Computed values

reduced-density amorphous InGaZnO₄ (ρ = 5.53 g cm⁻³), O atom (neighbours Ga at 1.82 Å (which has 3 O), In at 2.18 Å (5 O), In at 2.18 Å (6 O); 3.13 Å from the defect) at an O vacancy (charge +1; the missing O was bonded to 3 In and 1 Ga; nearest metals In at 1.7 Å, Ga at 2.0 Å, In at 2.5 Å, In at 2.5 Å and Zn at 3.3 Å)
functional: HSE06 on r2SCAN geometries
remark: a learned potential made the glass; this form is never the stable one in HSE06
local s spin magnetization inside the PAW sphere: 0.004 electrons
p spin population ρ_p inside the atom's PAW sphere: 0.054 electrons

wurtzite-type ZnO with cadmium substituted on 33.3% of the cation sites, unstressed, disorder represented by a single Zn₃₂Cd₁₆O₄₈ quasirandom cell
functional: LDA
remark: not checked against measurements
a lattice parameter: 3.307 Å
cell parameter c: 5.306 Å

cubic CoSi₂ in Fm-3m, no. 225, point defect Zn_{Si}
functional: RPBE + defect scattering theory
remark: not checked against measurements
residual resistivity per atomic percent in the dilute limit: 6.64 μΩ cm per at.%

hydroxyl-terminated monoclinic HfO₂(-111) with 2.3 terminal and 2.3 bridged OH per nm², band of the rock of CH3 bonded to Si (mixed with the antisymmetric Si-C stretch of CH3 bonded to Si; the 2nd highest in wavenumber of 3 such; 2 modes per cell) at the reacting site after the step O-H* + SiMe3(NMe2) → O-SiMe3* + HNMe2, A_cell = 1.3 nm²
functional: r2SCAN+rVV10
remark: not checked against measurements; the product may have lower forms
infrared band strength per cell for out-of-plane polarisation: 0.3 km/mol